{"compound": "TaNb3Be4B4", "space_group": "Pmm2", "system": "(112) surface", "method": "r2SCAN", "surface energy per unit area [J m-2]": 3.39}
{"compound": "NaYMgWO6", "space_group": "P21, no. 4", "method": "r2SCAN", "E_f [eV per atom]": -2.92}